r2SCAN ΔSCF on r2SCAN+rVV10 geometries predicts that a C atom (bonded to 3 H and C) of intact adsorbed EtCOOH on pristine Co(0001) (at a coverage of 1.19/nm²) (remark: not checked against measurements) has an initial-state part of the C 1s shift (relative to C bonded to 3 H and C in gaseous EtCOOH, after adding the adsorbate-free surface's work function) of 1.32 eV.
TASK predicts that a substitutional carbon defect (C_Si) near the SiO2-on-SiC interface (4H polytype, (1-100) plane) (at a depth of 5.8 Å in amorphous SiO2 from interface 1, 4-fold coordinated by O) (remark: one site in one model; includes a wider rearrangement of the stack; not converged with the cell's size; its depth differs with its charge; the same calculation in HSE06 missed its lab check) has an effective correlation energy U (charge 0) of 5.14 eV.
r2SCAN+rVV10 predicts that CoCp2 adsorbed on bare Cu2O(111) (coverage 0.81 per nm², intact) (remark: partly dissociated, with a bond stretched by over 18%; a dense layer's value rather than a lone molecule's; the surface is metastable, as it has a lower form) has a net Bader charge on the adsorbate of 0.13 e, a vacuum level shift on adsorption of -1.02 eV and a magnitude of the adsorbate's Hirshfeld spin moment of 0.95 μB.
DD-RSH-CAM gives Zn-site K in cubic MgSe₈Zn₇ (No. 216) (ordered compound, not a random alloy, Wyckoff site 4b, 4 × Se at d_avg = 2.47 Å) (remark: a lower state may be missing; a further charge may be stable; this method missed its lab check) a highest stable charge of 1 e and a lowest stable charge of -1 e.
LAK with a full core hole on r2SCAN geometries predicts that an O atom (of a hydroxyl; neighbours Ga at 1.89 Å (which has 4 O), In at 2.23 Å (6 O); H at 0.975 Å; 0.98 Å from the defect) at interstitial H (charge +1; as a hydroxyl; nearest metals Ga at 2.5 Å, In at 2.7 Å, In at 3.0 Å, Zn at 3.0 Å and Ga at 3.1 Å) in amorphous phase of In-Ga-Zn-O with 1:2:1 cation stoichiometry (remark: such values missed their lab check; a learned potential made the glass) has a shift of the onset of the O K-edge absorption (relative to the same atom without the defect) of 2.26 eV and a shift of the centroid of the O K-edge absorption (relative to the same atom without the defect) of 1.05 eV.
G0W0@ωB97X-D3(BJ)//ωB97X-D3(BJ) gives gaseous IrCl2Br (name: bromodichloroiridium) (remark: not checked against measurements) a binding energy of occupied level 13 (counted from the highest, with levels of like energy grouped) of 13.0 eV, a binding energy of occupied level 14 (counted from the highest, with levels of like energy grouped) of 13.6 eV, a binding energy of occupied level 15 (counted from the highest, with levels of like energy grouped) of 13.8 eV, a binding energy of occupied level 16 (counted from the highest, with levels of like energy grouped) of 13.9 eV, a binding energy of occupied level 17 (counted from the highest, with levels of like energy grouped) of 14.1 eV and a binding energy of occupied level 18 (counted from the highest, with levels of like energy grouped) of 14.9 eV.
r2SCAN meta-GGA gives Pt_Be in α-beryllium oxide (remark: the spin is unsure) a unpaired electrons (charge +3) of 1, a unpaired electrons (charge +1) of 1, a unpaired electrons (charge -1) of 1, a unpaired electrons (charge -2) of 0.0, a unpaired electrons (charge -4) of 0.0 and a local moment on the Pt atom (charge +3, in its PAW sphere) of 0.43 μB.
r2SCAN meta-GGA gives an In atom (bonded to 6 O at 2.10 to 2.32 Å) in amorphous phase of In-Ga-Zn-O with 1:4:1 cation stoichiometry (undefected host, quenched structure no. 4) (remark: such values missed their lab check, which had only other elements; a learned potential made the glass) a quadrupole coupling C_Q of ¹¹⁵In of 163 MHz and a field-gradient asymmetry η of 0.43.
GGA-PBEsol gives the band of the symmetric C-H stretch of CH3 bonded to C (mixed with the antisymmetric C-H stretch of CH2 bonded to C and N; one mode per cell) at the reacting site after the step (O)2Hf(NEtMe)2* + H2O → (O)2Hf(NEtMe)(OH)* + HNEtMe (earlier: Hf(NEtMe)4 binds at O-H and loses NEtMe as HNEtMe, then the grafted group loses NEtMe as HNEtMe to another O-H) on amorphous SiO2 with 4.1 OH per nm² (1.5 nm² cell) (remark: not checked against measurements; one small patch, and a learned potential made the glass; the product may have lower forms) an infrared intensity (per cell, field normal to the surface) of 17 km/mol.
harmonic transition-state theory on rev-vdW-DF2 predicts that the reaction cyclo[CH(SiH3)CHCHCHCH]* → (Cp)* + SiH3* on Si-terminated ZrSi2(021) (axes c < a < b) (remark: this method missed its lab check on barriers) has a log10 of the forward rate constant in s⁻¹ (200 °C) of 3.8, a log10 of the forward rate constant in s⁻¹ (300 °C) of 5.3, a log10 of the forward rate constant in s⁻¹ (400 °C) of 6.4, a log10 of the backward rate constant in s⁻¹ (300 °C, per site at unit coverages) of -1.6 and a log10 of the reaction probability per collision from the gas (300 °C) of -1.2.
r2SCAN+rVV10 predicts that the reaction O-H* + Ti(OiPr)4 → O-Ti(OiPr)3* + iPrOH (first ligand exchange) on chlorinated α-Al2O3(0001), with 5.1 terminal Cl and 5.1 bridging OH per nm² (1.37 nm² cell) (remark: this method missed its lab check on barriers; a higher saddle may lie on the way; a lower path may exist; the saddle covers only a later part of the step; the saddle covers only part of the step) has a reverse barrier (from the adsorbed products) of 2.17 eV.
r2SCAN-D4/SMD//B3LYP-D4 with no outer waters and a literature proton hydration energy predicts that the aqueous equilibrium [Au(C2O4)(H2O)]⁻ ⇌ [Au(C2O4)(OH)]²⁻ + H⁺ (ligand, in any protonation state: oxalate) (remark: the same calculation in ωB97M-V/SMD missed its lab check; the method's mean absolute error on like measurements is 4.0 log units) has a pKa at 25 °C of 4.4.
r2SCAN meta-GGA gives an O atom (bonded to 3 Zn; 3.93 Å from the defect) at interstitial H (charge -1; as a hydroxyl; nearest metals Zn at 2.3 Å, Zn at 2.4 Å, Zn at 2.4 Å, Zn at 2.7 Å and Ga at 2.9 Å) in a-Ga-Zn-O (cation ratio Ga:Zn = 1:2) (remark: such values missed their lab check; a learned potential made the glass; it may ionize in a larger cell; metals trap two of the electrons, and in HSE06 such forms are almost never as stable as charge +1; includes a lasting rearrangement of the glass) a quadrupole coupling C_Q of ¹⁷O of 1.97 MHz and a field-gradient asymmetry η of 0.61.
r2SCAN meta-GGA gives cleavage along a (111) plane decorated with H interstitials in rhodium (Rh) (#225) (H sheet density 15.99 nm⁻² (1 per primitive in-plane cell), no net charge, cleaved between atomic layers 2.19 Å apart, then relaxed with H on the surface) a Bader charge of H of -0.14 e, a shortest H-Rh distance of 1.83 Å and a height of H above the outermost host atom of 0.97 Å.
ωB97M-V/SMD//B3LYP-D4 with 12 explicit outer waters predicts that Cd(C2H4NO2)(H2O)4+ + C2H4NO2- = Cd(C2H4NO2)2(H2O)2 + 2 H2O (in aqueous solution) (ligand, in any protonation state: glycinate) (remark: this method missed its lab check; the method's mean absolute error on like measurements is 2.5 log units) has a log10 of the binding constant at 25 °C of 2.4 and a standard Gibbs energy of reaction at 25 °C of -13.7 kJ/mol.
r2SCAN+rVV10 gives initially unpassivated silver (111) surface with bromine adsorbed to an areal density of 10.4 atoms/nm² (0.86 nm² surface cell) (remark: a rebuilt layer, which a real surface needn't reach; from a provisional projection) a mean ICOHP of the intact back bonds to Ag before the modification (surface Ag bonded to 2 Br of the added atoms) of -0.62 eV and a mean ICOHP of the intact back bonds to Ag after the modification (surface Ag bonded to 2 Br of the added atoms) of -0.57 eV.